Calculated properties

Task: estimate the r2SCAN on r2SCAN+rVV10 geometries result for a surface Mo atom (bonded to 10 Mo, and to C and Ga of the adsorbate; 0.1 Å above the adsorbate-free surface's top heavy atom) beside reacted GaMe3 (split into CH3Ga (on Mo) and 2 × CH3 (on Mo)) on clean (110) surface of molybdenum (0.89 nm⁻² coverage) (remark: other products may be lower).
Answer: Mo Bader charge (ground state) 0.20 e and q<sub>Bader</sub>(Mo) with the core hole (hole charge included) -0.25 e

Task: estimate the DFT-r2SCAN result for a Mo atom (bonded to 10 Mo at 2.59 to 3.15 Å; in the electrode's outer plane) in a stack of amorphous SiO<sub>2</sub> film with Mo(110) top and bottom electrodes and 1.8 × 10¹⁴ cm⁻² of extra oxygen (remark: one small model of the interface; the stack has a lower, rebuilt form).
Answer: Mo Bader charge (ground state) 0.07 e

Q: What does r2SCAN on r2SCAN+rVV10 geometries give for a Mo atom (bonded to O and 4 Cl, and to Ni of the surface) of intact adsorbed MoOCl4 on clean (110) surface of NiAl (1.08 nm⁻² coverage) (remark: may be in another magnetic state; at best metastable, as a reacted form is lower)?
A: The Mo Bader charge (ground state) is 1.78 e, the q<sub>Bader</sub>(Mo) with the core hole (hole charge included) is 1.35 e and the Bader electrons gained by the adsorbate upon core-hole creation (overestimates the charge transfer) is 1.21.

Q: What does r2SCAN+rVV10 give for Mo adatom on a free-standing 1H-WS<sub>2</sub> monolayer with two neighbouring V_S2 column vacancies, top and bottom S missing in each (at the site where it adsorbs)?
A: The atoms-in-molecules (AIM) charge on Mo is 0.38 e, the Hirshfeld magnetic moment of Mo is 0.00 Bohr magnetons, the total magnetic moment is 0 Bohr magnetons, the minimum Mo–W separation is 2.44 Å and the minimum Mo–S separation is 2.54 Å.

Q: What does DFT-r2SCAN give for Mo interstitial in hydrogenated amorphous silicon carbonitride (a-SiCN:H, 39 at.% H) (net charge +1, mean of per-cell minimum-energy sites) (remark: the glass is a bond-switching model)?
A: The atoms-in-molecules (AIM) charge on Mo is 1.00 e and the total magnetic moment is 1.5 Bohr magnetons.

Q: What does DFT-r2SCAN give for a substitutional molybdenum atom in Nb (space group Im-3m, cubic)?
A: The partial charge on molybdenum from Bader analysis is -0.75 e, the atomic magnetic moment of molybdenum is 0.0 Bohr magnetons, the Ω<sub>rel</sub> is -2.7 Å^3 and the nearest Mo–Nb separation is 2.81 Å.

Q: What does r2SCAN on r2SCAN+rVV10 geometries give for a Mo atom (in ClMoO2; bonded to 2 O and Cl, and to O of the surface) of reacted MoO2Cl2 (split into ClMoO2 (on O and Ru) and Cl (on Ru)) on 0.25 ML O(hcp)/Ru(0001)-(2×2) (0.99 nm⁻² coverage) (remark: other products may be lower)?
A: The Mo Bader charge (ground state) is 2.25 e, the q<sub>Bader</sub>(Mo) with the core hole (hole charge included) is 1.80 e and the Bader electrons gained by the adsorbate upon core-hole creation (overestimates the charge transfer) is 1.17.

Task: estimate the r2SCAN on r2SCAN+rVV10 geometries result for a Mo atom (bonded to 5 Cl, and to 3 Cu of the surface) of intact adsorbed MoCl5 on bare Cu(111) (coverage 1.14 per nm²).
Answer: Mo Bader charge (ground state) 1.51 e and ground-state local spin moment of Mo 2.26 Bohr magnetons

Task: estimate the DFT-r2SCAN result for a sulfur–molybdenum divacancy in 2H-MoS<sub>2</sub> (space group P6<sub>3</sub>/mmc, hexagonal) (2H polytype, at the measured lattice, charge 0, atom: Mo with 5 S at 2.28 to 2.40 Å, 2.3 Å from the defect).
Answer: net Bader charge on Mo in the ground state 1.24 e

Task: estimate the DFT-r2SCAN result for Mo interstitial in a-Ta<sub>2</sub>O<sub>5</sub> (charge state +5, averaged over cells) (remark: a learned potential made the glass).
Answer: Bader charge of Mo in the initial state of the migration 2.61 e, net spin moment at the start of migration 1 Bohr magnetons, d<sub>min</sub>(Mo–X), X = any atom, migration initial state 1.74 Å and initial-state strain energy of the glass matrix for migration 11.67 eV

Q: What does DFT-r2SCAN give for an extra Mo atom in amorphous Ta50N32O18 (relaxed from the largest voids, mean over sites) (remark: a learned potential made the glass)?
A: The Bader charge of Mo at rest is 0.67 e, the volume of the Bader basin of Mo at its resting site is 15.8 Å^3, the local magnetic moment of Mo in the relaxed position is 0.1 Bohr magnetons and the first-neighbour distance of the Mo atom at its local energy minimum is 2.06 Å.

Q: What does r2SCAN on r2SCAN+rVV10 geometries give for a Mo atom (in F5Mo; bonded to 5 F, and to 2 O of the surface) of the adsorbed product of the step MoF6 → MoF5* + F* on clean (-111)-oriented monoclinic HfO<sub>2</sub> surface (0.76 nm⁻² coverage) (remark: the product may have lower forms)?
A: The Mo Bader charge (ground state) is 2.95 e.

Q: What does DFT-r2SCAN give for Mo interstitial in a-Zr<sub>41</sub>Si<sub>11</sub>N<sub>48</sub> (largest interstitial voids as initial sites, relaxed, arithmetic mean over sites) (remark: a learned potential made the glass)?
A: The net Bader charge on Mo at the saddle point of the lowest-barrier jump is 0.71 e, the volume enclosed by the zero-flux surfaces around Mo at the lowest-barrier hop's saddle point is 17.4 Å^3, the local moment on the Mo atom at the top of the lowest migration barrier is 0.5 Bohr magnetons and the nearest-neighbor distance of Mo at the saddle point of the lowest-barrier hop is 2.04 Å.

Task: estimate the r2SCAN on r2SCAN+rVV10 geometries result for a Mo atom (in ClMoO2; bonded to 2 O and Cl, and to O of the surface) of the adsorbed product of the step O-H* + MoO2Cl2 → O-MoO2Cl* + HCl on silicon (111) surface with one OH bonded to every outermost atom (0.87 nm⁻² coverage) (remark: an idealized termination; the product may have lower forms; less sure, as electrons probably drifted into a level that the hole pulls down).
Answer: q<sub>Bader</sub>(Mo) with the core hole (hole charge included) 2.19 e and Bader electrons gained by the adsorbate upon core-hole creation (overestimates the charge transfer) 0.82

Task: estimate the DFT-r2SCAN result for Mo interstitial in a-HfSiO<sub>4</sub> (net charge +3, mean of per-cell minimum-energy sites) (remark: a learned potential made the glass).
Answer: atoms-in-molecules (AIM) charge on Mo 1.92 e and total magnetic moment 3 Bohr magnetons

Task: estimate the DFT-r2SCAN result for an extra Mo atom in amorphous NbN (relaxed from the largest voids, mean over sites) (remark: a learned potential made the glass).
Answer: net Bader charge on Mo at the saddle point of the lowest-barrier jump 0.72 e, volume enclosed by the zero-flux surfaces around Mo at the lowest-barrier hop's saddle point 15.5 Å^3, local moment on the Mo atom at the top of the lowest migration barrier 0.0 Bohr magnetons and nearest-neighbor distance of Mo at the saddle point of the lowest-barrier hop 2.03 Å

Task: estimate the DFT-r2SCAN result for an extra Mo atom in organosilicate glass (SiCOH) with one methyl group to three Si (charge +1, mean over cells) (remark: the glass is a bond-switching model).
Answer: Bader atomic charge of Mo at the TS of the hop 0.90 e, total magnetic moment at the transition state of migration 5 Bohr magnetons, shortest interatomic distance to Mo at the migration transition state 2.31 Å and strain energy of the amorphous host at the migration saddle point 0.46 eV

Task: estimate the r2SCAN+rVV10 result for Mo/1T-HfS<sub>2</sub> monolayer with one upper-face S monovacancy (one Mo atom, no substrate) (binding site reached from above the sheet).
Answer: atoms-in-molecules (AIM) charge on Mo 0.10 e, Hirshfeld magnetic moment of Mo 0.00 Bohr magnetons, total magnetic moment 0 Bohr magnetons, minimum Mo–S separation 2.36 Å and minimum Mo–Hf separation 2.77 Å

Task: estimate the r2SCAN on r2SCAN+rVV10 geometries result for a Mo atom (bonded to 12 C) of gaseous bis(benzene)molybdenum (Mo(C6H6)2) (isolated-molecule calculation).
Answer: Mo Bader charge (ground state) 0.99 e and q<sub>Bader</sub>(Mo) with the core hole (hole charge included) 0.83 e

Task: estimate the DFT-r2SCAN result for Mo interstitial in a-GeO<sub>2</sub> (net charge +3, mean of per-cell minimum-energy sites) (remark: a learned potential made the glass).
Answer: atoms-in-molecules (AIM) charge on Mo 2.57 e and total magnetic moment 1 Bohr magnetons

Task: estimate the DFT-r2SCAN result for Mo substituted at the Ti position in non-crystalline Ti<sub>42</sub>C<sub>17</sub>N<sub>41</sub> (site average) (remark: a learned potential made the glass).
Answer: atoms-in-molecules (AIM) charge on Mo 1.58 e, volume of the Bader basin of Mo 11.9 Å^3, local moment on the Mo atom 0.0 Bohr magnetons and first-neighbour distance of the Mo atom 2.00 Å

Q: What does DFT-r2SCAN give for Mo interstitial in a-Ta<sub>75</sub>Si<sub>25</sub> (largest interstitial voids as initial sites, relaxed, arithmetic mean over sites) (remark: a learned potential made the glass)?
A: The Bader charge of Mo at rest is -0.51 e, the volume of the Bader basin of Mo at its resting site is 17.0 Å^3, the local magnetic moment of Mo in the relaxed position is 0.0 Bohr magnetons and the first-neighbour distance of the Mo atom at its local energy minimum is 2.45 Å.

Q: What does r2SCAN on r2SCAN+rVV10 geometries give for a Mo atom (bonded to 6 C) of intact adsorbed Mo(CO)6 on clean (110) surface of tungsten (0.88 nm⁻² coverage) (remark: at best metastable, as a reacted form is lower)?
A: The Mo Bader charge (ground state) is 1.33 e, the q<sub>Bader</sub>(Mo) with the core hole (hole charge included) is 0.96 e and the Bader electrons gained by the adsorbate upon core-hole creation (overestimates the charge transfer) is 0.97.

Task: estimate the DFT-r2SCAN result for Mo interstitial in a-GeSe<sub>2</sub> (charge state 0, averaged over cells) (remark: a learned potential made the glass; an electronic state is unsure; a saddle is unconfirmed).
Answer: Bader atomic charge of Mo at the TS of the hop 1.20 e, total magnetic moment at the transition state of migration 0.7 Bohr magnetons, shortest interatomic distance to Mo at the migration transition state 2.36 Å and strain energy of the amorphous host at the migration saddle point 6.06 eV